Relaxed structures from a DFT study of these cases:
- a 2-atom Mg cluster on α-cristobalite SiO2(101) with 4.9 single silanols per nm²
- a single Mg adatom on α-cristobalite SiO2(101) with 4.9 single silanols per nm²
- a 3-atom Mg cluster on α-cristobalite SiO2(101) with 4.9 single silanols per nm²
- a 4-atom Mg cluster on α-cristobalite SiO2(101) with 4.9 single silanols per nm²
- a 5-atom Mg cluster on α-cristobalite SiO2(101) with 4.9 single silanols per nm²
- a 6-atom Mg cluster on α-cristobalite SiO2(101) with 4.9 single silanols per nm²

They can include metastable forms and reference structures, such as a clean host or a free molecule. Learned potentials proposed many of the starting structures, and made any amorphous part.

A slab (H16Mg6O64Si32), relaxed in r2SCAN+rVV10 with the first 40 atoms held:
118
Lattice="12.8567 0 0 -2.0524 12.6918 0 0 0 26.8" pbc="T T F"
H 7.08 2.814 2
H 3.353 5.987 2
H -0.375 9.16 2
H 8.755 12.333 2
H 1.73 0.184 2.474
H 10.859 3.357 2.474
H 7.132 6.53 2.474
H 3.405 9.703 2.474
O 5.86 1.102 3.332
O 2.133 4.275 3.332
O 11.262 7.448 3.332
O 7.535 10.621 3.332
Si 6.589 2.542 3.355
Si 2.862 5.715 3.355
Si -0.866 8.888 3.355
Si 8.264 12.061 3.355
Si 2.254 0.294 3.843
O 9.267 0.518 3.774
Si 11.383 3.467 3.843
O 5.539 3.691 3.774
Si 7.656 6.64 3.843
O 1.812 6.864 3.774
Si 3.929 9.813 3.843
O 10.941 10.037 3.774
O 0 2.816 3.898
O 9.129 5.989 3.898
O 5.402 9.162 3.898
O 1.675 12.335 3.898
Si 5.232 0.017 4.345
O 2.383 1.84 4.29
Si 1.505 3.19 4.345
O 11.512 5.013 4.29
Si 10.634 6.363 4.345
O 7.785 8.186 4.29
Si 6.907 9.536 4.345
O 4.058 11.359 4.29
O 7.806 2.578 4.414
O 4.078 5.75 4.414
O 0.351 8.923 4.414
O 9.48 12.096 4.414
Si 9.106 1.719 4.84
Si 5.378 4.892 4.837
O 10.405 2.678 4.865
O 6.678 5.849 4.867
Si 1.652 8.065 4.854
O 2.954 9.021 4.863
Si 10.779 11.238 4.853
O -0.774 12.193 4.863
O 5.246 0.665 5.823
O 1.55 3.837 5.819
O 10.672 6.984 5.835
O 6.865 10.166 5.849
O 8.916 1.113 6.322
O 5.194 4.253 6.308
O 1.482 7.472 6.346
O 10.578 10.672 6.347
O 0.142 2.135 7.226
Si 4.659 0.372 7.295
Si 0.905 3.558 7.265
O 9.232 5.357 7.299
Si 10.057 6.757 7.307
O 1.895 11.619 7.282
O 5.534 8.516 7.377
Si 6.336 9.924 7.36
O -0.125 4.742 7.624
O 3.583 1.522 7.686
O 9.067 7.968 7.667
Si 9.507 1.327 7.811
Si 5.747 4.449 7.808
Si -1.69 10.848 7.85
Si 2.015 7.638 7.869
O -0.218 10.2 7.939
O 5.323 11.087 7.874
O 10.957 0.656 7.975
O 7.208 3.78 8.004
O 3.487 6.986 8.043
O 9.67 2.905 8.142
O 5.903 6.012 8.155
Si 12.481 1.066 8.337
Si 8.735 4.203 8.299
O 2.149 9.19 8.281
O -1.553 12.408 8.254
O 5.871 0.475 8.355
O 2.086 3.561 8.372
O 11.221 6.693 8.424
Si 5.026 7.347 8.368
O 7.562 9.938 8.403
Si 1.297 10.563 8.369
Si 3.416 2.733 8.735
O 8.469 0.64 8.831
O 4.701 3.705 8.788
Si -0.293 5.862 8.787
O 0.981 6.853 8.828
Si 8.886 9.103 8.821
Si 5.13 12.363 8.849
O 10.17 10.077 8.852
O -0.167 1.668 9.826
O 1.388 11.243 9.832
O 8.793 4.723 9.87
O 5.318 7.747 9.931
H 12.432 2.574 10.032
O -0.532 5.093 10.196
H 9.62 5.127 10.178
O 3.331 2.187 10.284
O 8.747 8.457 10.291
H 4.937 8.598 10.256
H 2.739 1.448 10.484
H 1.94 10.807 10.513
O 4.919 12.058 10.456
H 7.904 8.078 10.558
H 4.451 11.22 10.766
H 0.063 5.306 10.946
Mg 7.404 4.095 11.47
Mg 6.588 1.047 11.801
Mg 4.344 3.238 11.907
Mg 5.407 6.365 12.14
Mg 3.446 8.906 12.241
Mg 2.45 5.873 12.424

A slab (H16Mg6O64Si32), relaxed in r2SCAN+rVV10 with the first 40 atoms held:
118
Lattice="12.8567 0 0 -2.0524 12.6918 0 0 0 26.8" pbc="T T F"
H 7.08 2.814 2
H 3.353 5.987 2
H -0.375 9.16 2
H 8.755 12.333 2
H 1.73 0.184 2.474
H 10.859 3.357 2.474
H 7.132 6.53 2.474
H 3.405 9.703 2.474
O 5.86 1.102 3.332
O 2.133 4.275 3.332
O 11.262 7.448 3.332
O 7.535 10.621 3.332
Si 6.589 2.542 3.355
Si 2.862 5.715 3.355
Si -0.866 8.888 3.355
Si 8.264 12.061 3.355
Si 2.254 0.294 3.843
O 9.267 0.518 3.774
Si 11.383 3.467 3.843
O 5.539 3.691 3.774
Si 7.656 6.64 3.843
O 1.812 6.864 3.774
Si 3.929 9.813 3.843
O 10.941 10.037 3.774
O 0 2.816 3.898
O 9.129 5.989 3.898
O 5.402 9.162 3.898
O 1.675 12.335 3.898
Si 5.232 0.017 4.345
O 2.383 1.84 4.29
Si 1.505 3.19 4.345
O 11.512 5.013 4.29
Si 10.634 6.363 4.345
O 7.785 8.186 4.29
Si 6.907 9.536 4.345
O 4.058 11.359 4.29
O 7.806 2.578 4.414
O 4.078 5.75 4.414
O 0.351 8.923 4.414
O 9.48 12.096 4.414
Si 5.375 4.891 4.849
Si 1.653 8.064 4.838
Si 10.782 11.242 4.845
Si 9.102 1.716 4.856
O 10.406 2.673 4.865
O 6.681 5.844 4.863
O 2.949 9.025 4.864
O -0.772 12.194 4.864
O 5.25 0.676 5.815
O 1.514 3.822 5.835
O 10.637 6.98 5.841
O 6.944 10.176 5.827
O 5.159 4.314 6.338
O 1.479 7.432 6.31
O 10.617 10.658 6.342
O 8.903 1.133 6.35
O 5.598 8.447 7.247
Si 4.662 0.457 7.295
O 0.141 2.143 7.295
Si 0.931 3.551 7.314
O 9.315 5.275 7.335
Si 10.055 6.708 7.321
Si 6.32 9.889 7.284
O 1.853 11.715 7.317
O 3.631 1.628 7.673
O -0.106 4.728 7.728
O 9.011 7.882 7.718
O 5.277 11.058 7.662
Si 5.731 4.482 7.843
Si 2.057 7.65 7.802
Si 9.449 1.269 7.871
O 7.192 3.802 7.941
Si -1.694 10.859 7.851
O 10.931 0.645 7.994
O 3.512 6.996 8.001
O -0.219 10.218 8.032
O 2.201 9.23 8.099
O 5.901 6.036 8.248
O 5.879 0.471 8.35
O 9.55 2.82 8.317
Si 1.328 10.562 8.3
O -1.583 12.408 8.267
Si 12.445 1.072 8.378
O 2.115 3.595 8.406
Si 8.699 4.192 8.369
O 11.267 6.77 8.389
Si 5.04 7.399 8.355
O 7.51 9.917 8.387
Si 3.437 2.76 8.83
Si -0.259 5.948 8.769
O 1.011 6.933 8.797
Si 8.845 9.104 8.758
O 10.138 10.054 8.806
Si 5.071 12.225 8.771
O 8.454 0.447 8.85
O 4.723 3.735 8.852
O -0.249 1.783 9.827
O 8.803 4.894 9.828
O 5.263 8.125 9.789
O 1.486 11.031 9.881
H 2.39 11.272 10.161
O 4.603 11.583 10.188
O 3.308 2.124 10.302
O -0.397 5.397 10.323
O 8.742 8.564 10.319
H -0.435 4.438 10.449
H 4.646 7.962 10.539
H 5.02 10.777 10.514
H 12.619 1.205 10.624
H 2.474 1.732 10.585
H 8.573 4.388 10.61
H 7.914 8.124 10.563
Mg 0.398 9.959 11.398
Mg 10.32 8.911 11.771
Mg -0.197 6.851 11.973
Mg 2.596 8 12.484
Mg -1.837 11.796 12.518
Mg -0.56 9.032 13.986

A slab (H16Mg6O64Si32), relaxed in PBEsol with the first 40 atoms held:
118
Lattice="12.8567 0 0 -2.0524 12.6918 0 0 0 26.8" pbc="T T F"
H 7.08 2.814 2
H 3.353 5.987 2
H -0.375 9.16 2
H 8.755 12.333 2
H 1.73 0.184 2.474
H 10.859 3.357 2.474
H 7.132 6.53 2.474
H 3.405 9.703 2.474
O 5.86 1.102 3.332
O 2.133 4.275 3.332
O 11.262 7.448 3.332
O 7.535 10.621 3.332
Si 6.589 2.542 3.355
Si 2.862 5.715 3.355
Si -0.866 8.888 3.355
Si 8.264 12.061 3.355
Si 2.254 0.294 3.843
O 9.267 0.518 3.774
Si 11.383 3.467 3.843
O 5.539 3.691 3.774
Si 7.656 6.64 3.843
O 1.812 6.864 3.774
Si 3.929 9.813 3.843
O 10.941 10.037 3.774
O 0 2.816 3.898
O 9.129 5.989 3.898
O 5.402 9.162 3.898
O 1.675 12.335 3.898
Si 5.232 0.017 4.345
O 2.383 1.84 4.29
Si 1.505 3.19 4.345
O 11.512 5.013 4.29
Si 10.634 6.363 4.345
O 7.785 8.186 4.29
Si 6.907 9.536 4.345
O 4.058 11.359 4.29
O 7.806 2.578 4.414
O 4.078 5.75 4.414
O 0.351 8.923 4.414
O 9.48 12.096 4.414
Si 9.115 1.718 4.864
O 10.413 2.685 4.879
Si 5.381 4.887 4.865
O 6.682 5.852 4.882
Si 1.66 8.064 4.866
O 2.957 9.032 4.879
Si 10.776 11.233 4.859
O -0.771 12.19 4.883
O 5.253 0.664 5.838
O 1.462 3.847 5.827
O 10.642 7.027 5.823
O 6.898 10.201 5.821
O 10.527 10.63 6.344
O 9.001 1.118 6.37
O 5.202 4.286 6.367
O 1.555 7.472 6.376
Si 4.619 0.453 7.315
Si 0.894 3.658 7.331
O 9.261 5.377 7.32
Si 10.025 6.807 7.304
Si 6.306 9.999 7.306
O 1.755 11.744 7.301
O 0.18 2.205 7.438
O 5.547 8.563 7.374
O 3.613 1.674 7.678
O -0.149 4.829 7.731
O 8.978 8 7.654
O 5.275 11.192 7.683
Si -1.744 10.803 7.85
Si 9.523 1.37 7.896
Si 5.764 4.496 7.883
Si 2.03 7.729 7.915
O -0.276 10.124 7.938
O 7.231 3.858 8.09
O 10.978 0.723 8.21
O 9.662 2.944 8.22
O 5.894 6.076 8.21
O 2.16 9.308 8.247
O -1.56 12.367 8.219
O 2.164 3.786 8.332
O 3.501 7.118 8.257
Si 1.215 10.625 8.347
O 5.8 0.487 8.433
Si 8.765 4.281 8.418
O 11.224 6.888 8.387
Si 5.07 7.441 8.442
O 7.522 10.085 8.368
Si 12.547 1.059 8.475
Si 3.408 2.856 8.774
Si -0.335 6.013 8.839
Si 8.776 9.144 8.794
Si 5.095 12.364 8.798
O 8.441 0.64 8.866
O 4.749 3.748 8.917
O 0.963 6.991 8.879
O 10.115 10.06 8.901
O 1.306 11.301 9.822
O 8.884 4.851 9.932
O 0.107 1.613 9.965
O 5.434 7.974 9.982
H 6.418 8.087 10.142
H 1.963 2.115 10.25
O 2.958 2.225 10.246
O 8.248 8.509 10.209
H 9.783 4.973 10.295
O -0.619 5.348 10.295
O 4.817 11.741 10.306
H 1.12 10.715 10.627
H 0.125 0.972 10.715
H 5.525 11.191 10.708
H 8.921 8.204 10.876
H -0.49 5.966 11.054
Mg 4.299 8.438 11.764
Mg 3.242 11.373 11.938
Mg 3.467 1.084 11.996
Mg 1.378 8.443 12.085
Mg 11.219 8.672 12.108
Mg -0.473 11.522 12.478

A slab (H16Mg6O64Si32), relaxed in rev-vdW-DF2 with the first 40 atoms held:
118
Lattice="12.8567 0 0 -2.0524 12.6918 0 0 0 26.8" pbc="T T F"
H 7.08 2.814 2
H 3.353 5.987 2
H -0.375 9.16 2
H 8.755 12.333 2
H 1.73 0.184 2.474
H 10.859 3.357 2.474
H 7.132 6.53 2.474
H 3.405 9.703 2.474
O 5.86 1.102 3.332
O 2.133 4.275 3.332
O 11.262 7.448 3.332
O 7.535 10.621 3.332
Si 6.589 2.542 3.355
Si 2.862 5.715 3.355
Si -0.866 8.888 3.355
Si 8.264 12.061 3.355
Si 2.254 0.294 3.843
O 9.267 0.518 3.774
Si 11.383 3.467 3.843
O 5.539 3.691 3.774
Si 7.656 6.64 3.843
O 1.812 6.864 3.774
Si 3.929 9.813 3.843
O 10.941 10.037 3.774
O 0 2.816 3.898
O 9.129 5.989 3.898
O 5.402 9.162 3.898
O 1.675 12.335 3.898
Si 5.232 0.017 4.345
O 2.383 1.84 4.29
Si 1.505 3.19 4.345
O 11.512 5.013 4.29
Si 10.634 6.363 4.345
O 7.785 8.186 4.29
Si 6.907 9.536 4.345
O 4.058 11.359 4.29
O 7.806 2.578 4.414
O 4.078 5.75 4.414
O 0.351 8.923 4.414
O 9.48 12.096 4.414
Si 9.112 1.715 4.867
O 10.415 2.681 4.89
Si 5.378 4.885 4.869
O 6.684 5.85 4.892
Si 1.657 8.061 4.871
O 2.96 9.03 4.889
Si 10.775 11.231 4.865
O -0.769 12.19 4.892
O 5.258 0.672 5.841
O 1.476 3.851 5.831
O 10.648 7.03 5.827
O 6.91 10.202 5.825
O 10.522 10.618 6.348
O 8.966 1.103 6.366
O 5.182 4.268 6.364
O 1.531 7.454 6.376
Si 4.615 0.436 7.314
Si 0.892 3.639 7.329
O 9.273 5.353 7.312
Si 10.023 6.795 7.307
Si 6.302 9.982 7.305
O 1.769 11.71 7.271
O 0.178 2.178 7.403
O 5.55 8.536 7.354
O 3.593 1.645 7.692
O -0.161 4.808 7.725
O 8.966 7.984 7.658
O 5.259 11.172 7.673
Si 9.519 1.335 7.886
Si 5.774 4.465 7.873
Si 2.035 7.696 7.911
O -0.263 10.089 7.926
Si -1.73 10.782 7.851
O 7.242 3.806 8.038
O 10.976 0.657 8.137
O 9.686 2.91 8.223
O 5.926 6.048 8.203
O 3.507 7.06 8.214
O -1.534 12.349 8.226
O 2.181 9.276 8.255
Si 1.232 10.598 8.333
O 5.789 0.463 8.45
Si 12.533 1.031 8.441
O 2.148 3.755 8.358
Si 8.769 4.242 8.398
O 11.218 6.872 8.404
Si 5.074 7.404 8.42
O 7.508 10.064 8.386
Si 3.408 2.834 8.791
Si -0.337 5.99 8.843
Si 8.777 9.131 8.806
Si 5.09 12.337 8.802
O 8.442 0.612 8.871
O 4.756 3.724 8.914
O 0.969 6.965 8.888
O 10.122 10.045 8.905
O 1.313 11.302 9.798
O 0.011 1.621 9.939
O 8.842 4.817 9.918
O 5.397 7.946 9.97
H 6.371 8.036 10.158
O 8.282 8.49 10.231
H 2.027 2.104 10.348
O 3.011 2.211 10.285
H 9.721 4.901 10.332
O -0.61 5.303 10.297
O 4.846 11.683 10.309
H 1.155 10.732 10.613
H -0.045 1.012 10.706
H 5.602 11.196 10.699
H 8.955 8.216 10.909
H -0.442 5.88 11.075
Mg 4.323 8.323 11.859
Mg 3.321 11.334 12.013
Mg 3.643 1.167 12.105
Mg 1.374 8.424 12.117
Mg 11.177 8.735 12.274
Mg -0.443 11.629 12.544

A slab (H16Mg6O64Si32), relaxed in PBEsol with the first 40 atoms held:
118
Lattice="12.8567 0 0 -2.0524 12.6918 0 0 0 26.8" pbc="T T F"
H 7.08 2.814 2
H 3.353 5.987 2
H -0.375 9.16 2
H 8.755 12.333 2
H 1.73 0.184 2.474
H 10.859 3.357 2.474
H 7.132 6.53 2.474
H 3.405 9.703 2.474
O 5.86 1.102 3.332
O 2.133 4.275 3.332
O 11.262 7.448 3.332
O 7.535 10.621 3.332
Si 6.589 2.542 3.355
Si 2.862 5.715 3.355
Si -0.866 8.888 3.355
Si 8.264 12.061 3.355
Si 2.254 0.294 3.843
O 9.267 0.518 3.774
Si 11.383 3.467 3.843
O 5.539 3.691 3.774
Si 7.656 6.64 3.843
O 1.812 6.864 3.774
Si 3.929 9.813 3.843
O 10.941 10.037 3.774
O 0 2.816 3.898
O 9.129 5.989 3.898
O 5.402 9.162 3.898
O 1.675 12.335 3.898
Si 5.232 0.017 4.345
O 2.383 1.84 4.29
Si 1.505 3.19 4.345
O 11.512 5.013 4.29
Si 10.634 6.363 4.345
O 7.785 8.186 4.29
Si 6.907 9.536 4.345
O 4.058 11.359 4.29
O 7.806 2.578 4.414
O 4.078 5.75 4.414
O 0.351 8.923 4.414
O 9.48 12.096 4.414
Si 9.104 1.715 4.871
O 10.412 2.673 4.882
Si 5.378 4.891 4.863
O 6.688 5.846 4.881
Si 1.656 8.062 4.851
O 2.956 9.028 4.882
Si 10.786 11.241 4.861
O -0.765 12.197 4.881
O 5.253 0.687 5.819
O 1.514 3.81 5.848
O 6.947 10.168 5.838
O 10.635 6.968 5.857
O 1.478 7.43 6.331
O 8.901 1.139 6.377
O 5.153 4.329 6.365
O 10.628 10.669 6.373
Si 4.651 0.462 7.3
O 0.112 2.15 7.336
Si 0.923 3.553 7.335
Si 10.054 6.708 7.349
O 5.6 8.438 7.29
Si 6.323 9.885 7.304
O 1.841 11.714 7.302
O 9.303 5.274 7.382
O 3.611 1.632 7.685
O -0.109 4.749 7.732
O 9.009 7.894 7.739
O 5.263 11.056 7.664
Si 2.053 7.659 7.832
Si 9.431 1.268 7.914
Si 5.718 4.489 7.883
Si -1.691 10.875 7.896
O 7.177 3.793 7.984
O 10.914 0.635 8.058
O 3.505 6.988 8.054
O 2.214 9.242 8.128
O -0.213 10.232 8.107
O 5.899 6.039 8.324
Si 1.345 10.583 8.338
O -1.584 12.425 8.331
O 5.863 0.482 8.372
Si 12.428 1.086 8.443
O 9.539 2.817 8.385
O 2.1 3.603 8.443
Si 8.683 4.196 8.428
O 11.261 6.783 8.433
Si 5.032 7.407 8.419
O 7.511 9.941 8.417
Si -0.26 5.949 8.806
O 1.005 6.953 8.846
Si 8.844 9.11 8.796
Si 5.047 12.213 8.787
O 8.433 0.438 8.898
Si 3.423 2.753 8.863
O 4.71 3.737 8.898
O 10.145 10.062 8.862
O -0.264 1.801 9.899
O 8.78 4.896 9.897
O 5.246 8.15 9.857
O 1.569 11.081 9.906
H 2.512 11.284 10.147
O 4.545 11.54 10.195
O 3.297 2.117 10.343
O -0.391 5.378 10.359
O 8.725 8.579 10.365
H -0.415 4.404 10.466
H 4.919 10.675 10.454
H 2.459 1.694 10.608
H 4.621 7.965 10.617
H 7.869 8.171 10.609
H 12.635 1.199 10.698
H 8.566 4.365 10.678
Mg 0.441 10 11.426
Mg 10.352 8.976 11.812
Mg -0.167 6.891 12.017
Mg 2.639 8.049 12.499
Mg -1.769 11.877 12.524
Mg -0.51 9.095 14.019

A slab (H16Mg6O64Si32), relaxed in rev-vdW-DF2 with the first 40 atoms held:
118
Lattice="12.8567 0 0 -2.0524 12.6918 0 0 0 26.8" pbc="T T F"
H 7.08 2.814 2
H 3.353 5.987 2
H -0.375 9.16 2
H 8.755 12.333 2
H 1.73 0.184 2.474
H 10.859 3.357 2.474
H 7.132 6.53 2.474
H 3.405 9.703 2.474
O 5.86 1.102 3.332
O 2.133 4.275 3.332
O 11.262 7.448 3.332
O 7.535 10.621 3.332
Si 6.589 2.542 3.355
Si 2.862 5.715 3.355
Si -0.866 8.888 3.355
Si 8.264 12.061 3.355
Si 2.254 0.294 3.843
O 9.267 0.518 3.774
Si 11.383 3.467 3.843
O 5.539 3.691 3.774
Si 7.656 6.64 3.843
O 1.812 6.864 3.774
Si 3.929 9.813 3.843
O 10.941 10.037 3.774
O 0 2.816 3.898
O 9.129 5.989 3.898
O 5.402 9.162 3.898
O 1.675 12.335 3.898
Si 5.232 0.017 4.345
O 2.383 1.84 4.29
Si 1.505 3.19 4.345
O 11.512 5.013 4.29
Si 10.634 6.363 4.345
O 7.785 8.186 4.29
Si 6.907 9.536 4.345
O 4.058 11.359 4.29
O 7.806 2.578 4.414
O 4.078 5.75 4.414
O 0.351 8.923 4.414
O 9.48 12.096 4.414
Si 9.103 1.713 4.876
O 10.414 2.673 4.892
Si 5.377 4.888 4.868
O 6.689 5.845 4.891
Si 1.653 8.059 4.858
O 2.958 9.025 4.891
Si 10.783 11.237 4.866
O -0.764 12.196 4.891
O 5.248 0.683 5.827
O 1.52 3.829 5.845
O 6.95 10.186 5.834
O 10.638 6.987 5.853
O 1.465 7.417 6.337
O 8.89 1.118 6.376
O 5.147 4.303 6.364
O 10.61 10.645 6.371
Si 4.646 0.459 7.313
O 0.13 2.144 7.321
Si 0.923 3.563 7.33
Si 10.054 6.721 7.346
O 5.599 8.44 7.265
Si 6.314 9.898 7.296
O 1.838 11.704 7.333
O 9.319 5.273 7.374
O 3.598 1.629 7.695
O -0.126 4.749 7.729
O 8.992 7.897 7.735
O 5.247 11.065 7.661
Si 2.062 7.634 7.835
Si 9.45 1.251 7.905
Si 5.737 4.468 7.875
Si -1.69 10.847 7.889
O 10.934 0.601 8.028
O 7.2 3.763 7.965
O 3.52 6.956 8.028
O 2.235 9.221 8.138
O -0.217 10.175 8.081
O 5.933 6.026 8.294
Si 1.335 10.55 8.345
O -1.55 12.404 8.312
O 5.858 0.488 8.392
Si 12.449 1.063 8.418
O 9.581 2.807 8.363
O 2.102 3.623 8.445
Si 8.707 4.179 8.413
O 11.264 6.806 8.433
Si 5.051 7.39 8.39
O 7.496 9.953 8.421
Si -0.269 5.949 8.812
Si 8.827 9.112 8.802
Si 5.05 12.22 8.799
O 8.448 0.438 8.904
Si 3.422 2.764 8.868
O 4.728 3.729 8.905
O 1.019 6.933 8.862
O 10.135 10.062 8.872
O 5.263 8.132 9.833
O -0.256 1.782 9.879
O 8.792 4.877 9.889
O 1.503 11.024 9.934
H 2.423 11.265 10.204
O 4.575 11.541 10.216
O 3.282 2.125 10.352
O -0.421 5.356 10.358
O 8.691 8.559 10.366
H -0.462 4.382 10.456
H 4.985 10.699 10.487
H 2.431 1.733 10.621
H 4.669 7.902 10.605
H 7.836 8.135 10.591
H 12.597 1.193 10.685
H 8.579 4.343 10.669
Mg 0.378 9.886 11.492
Mg 10.278 8.883 11.911
Mg -0.245 6.785 12.139
Mg 2.706 7.847 12.44
Mg -1.866 11.888 12.53
Mg -0.557 9.069 14.175
